Computed values

Within vdW-DF2, CuZnOS (P3m1) is found to have a density of states within about 0.2 eV of the Fermi level of 0.436 states/eV per atom and a mean Fermi velocity of 3.442 10⁵ m/s.
Within PBEsol+DMFT, BaPd$_{2}$InGe (P4/nmm) is found to have a largest lasting moment of a d shell in the paramagnet of 0.017 μB, a largest instantaneous moment of a d shell of 0.702 μB and a mass enhancement of the quasiparticles of 1.006.
A Ge-on-Pb substitution (GePb) in PbTi$_{3}$O$_{7}$ (P2$_{1}$/m) (1 out of 4) was studied in r2SCAN, where its lattice constant a equals 6.586 Å, its lattice constant b equals 3.781 Å, its lattice constant c equals 10.76 Å, its mean distance from the doped site to its 5 nearest neighbours equals 2.313 Å and its change in volume per atom equals -0.997 %.
A sheet of PH4Br (P4/nmm) (3 layers) was studied in HISS, where its calculated band gap equals 5.0 eV.
LuPtSn (P31m) was studied in r2SCAN, where its density of states within about 0.4 eV of the Fermi level equals 0.331 states/eV per atom.
CaZn$_{2}$GaSi (100) (I$\bar{4}$m2) (6.0 Å slab) was studied in r²SCAN+SOC, where its work function equals 3.9 eV.
La2FeMoCu2Al10 (C2) was studied in SevenNet-l3i5 (machine-learned potential), where its bulk modulus equals 88 GPa.
L10 CoNi was studied in N12, where its density of states within about 0.4 eV of the Fermi level equals 1.239 states/eV per atom, its spin polarisation near the Fermi level equals -69.16 % and its largest spin moment on one atom equals 1.592 μB. Experimentally, CoNi (Fm-3m) has an ordered moment of 1.8 μB (for Co, neutron diffraction).
Within HSE06, CuCd2GaTeS3 (Cm) is found to have a density of 4.983 g/cm³, a mean distance to the nearest neighbour of 2.411 Å, a lattice constant a of 8.236 Å, a lattice constant b of 8.123 Å, a lattice constant c of 7.076 Å and a β of the conventional cell of 125.0 °.
Co$_{2}$Pd$_{6}$Ni (100) (Fmmm) (5.7 Å slab) was studied in PBEsol, where its mean distance to the nearest neighbour equals 2.509 Å, its distance between the film's outermost nuclei equals 3.865 Å and its shortest distance between two atoms equals 2.474 Å.
A neutral H interstitial in CsHSe (P-1) (36-atom cell, from the pure elements) was studied in LDA (remark: doubtful: it includes the strain energy of another functional's geometry), where its formation energy equals 1.2 eV.
MgZrSn (P4/nmm) was studied in MACE-MPA-0 (machine-learned potential), where its elastic constant C44 equals 27.09 GPa and its Poisson's ratio (Hill average) equals 0.307.
Within HSE06, the (100) surface of LaRhGeO (P4/nmm) (4.1 Å film) (remark: doubtful: the k-points may have missed a band edge, or a crossing of bands) is found to have a calculated band gap of 0.8 eV.
The (010) surface of Tl3Cd2I7 (Pbam) (7.4 Å film) was studied in TASK, where its electron affinity equals 2.6 eV.
Sn substituting for In in TiIrRhIn (I-4m2) (1 in 8) was studied in PBEsol, where its density of states within about 0.4 eV of the Fermi level equals 0.380 states/eV per atom.
A neutral Br vacancy (VBr) in a sheet of RhPoBr (36 atoms/cell) was studied in r2SCAN, where its calculated widest gap near the Fermi level equals 0.724 eV and its calculated gap between filled and empty levels equals 0.174 eV.
A Nb-on-Ni substitution (NbNi) in γ′-trinickel aluminide (1 out of 24) was studied in r2SCAN, where its lattice constant a equals 3.556 Å, its mean distance from the doped site to its 12 nearest neighbours equals 2.577 Å and its change in volume per atom equals 2.538 %.
Within PET-OMAD-S (machine-learned potential), Sc$_{2}$HfCu (P4/mmm) is found to have a bulk modulus of 79 GPa.
Within r²SCAN+rVV10+SOC, ScZr$_{3}$N (Pm$\bar{3}$m) is found to have a density of states within about 0.4 eV of the Fermi level of 0.863 states/eV per atom.
Within r2SCAN, K$_{2}$CdCl$_{4}$ (100) (C2/m) (11.5 Å slab) is found to have a calculated band gap of 4.4 eV.
A neutral Ga antisite on the Y site (GaY) in YZn$_{6}$Ga$_{2}$ (P4/mmm) (36-atom supercell, referenced to the pure elements) was studied in r²SCAN+rVV10, where its formation energy equals 3.7 eV.
Within PET-MAD-S 1.6 (machine-learned potential), ZrTa2 (P63/mmc) is found to have a volume of 20 Å³/atom.
A thin film exposing the (110) face of Pd$_{8}$ZnIn$_{2}$ (≈12-Å-thick layer with the outermost In substituted by Hg, indices in the ordered crystal's lattice basis) was studied in PBEsol, where its density of states within about 0.2 eV of the Fermi level equals 0.518 states/eV per atom.
GaAl$_{2}$N$_{3}$ (010) (Cc) (4.7 Å slab) was studied in rev-vdW-DF2, where its electron affinity equals 3.9 eV.
Ta$_{12}$Cr (R$\bar{3}$m) was studied in HSE06, where its calculated band gap equals 0.0 eV.
Within r2SCAN, CuInSiTe$_{4}$ (I$\bar{4}$) is found to have a lattice constant a of 6.244 Å and a lattice constant c of 11.36 Å.
The (110) surface of ThTlTe2Br (P21/m) (8.0 Å film) was studied in PBEsol, where its electron affinity equals 4.2 eV.
Within HSE06, Na substituting for Sc (site 3 of 3) in monoclinic Sc2O3 (1 in 12) (remark: doubtful: a hybrid seldom loses a moment, so this one has probably kept a false state from its start) is found to have a calculated widest gap near the Fermi level of 2.944 eV, a calculated gap between filled and empty levels of 1.530 eV, a net spin moment of the cell of 0.001 μB and a largest spin moment on one atom of 0.667 μB. Experiment gives undoped Sc2O3 (Ia-3) a band gap of 5.9 eV (single crystal).
Nb$_{2}$W$_{2}$Mo$_{3}$ (100) (C2/m) (9.9 Å slab) was studied in r²SCAN+SOC (remark: doubtful: it includes the strain energy of another functional's geometry), where its surface energy equals 3.3 J/m2.
Within PBEsol, HfNb$_{2}$B$_{4}$ (Immm) is found to have a density of states within about 0.2 eV of the Fermi level of 0.154 states/eV per atom, a shear modulus (Hill average) of 226.8 GPa, a Young's modulus (Hill average) of 532.6 GPa, a Poisson's ratio (Hill average) of 0.174, a longitudinal speed of sound in a polycrystal of 7.931 km/s and a transverse speed of sound in a polycrystal of 4.981 km/s.
LiGaMn$_{2}$O$_{6}$ (R3) was studied in SevenNet-l3i5 (machine-learned potential), where its bulk modulus equals 139 GPa.
Within MS-PBEl, Mg$_{4}$In$_{5}$Ga (001) (P$\bar{1}$) (13.5 Å slab) (remark: doubtful: it includes the strain energy of another functional's geometry) is found to have a surface energy of 0.6 J/m2.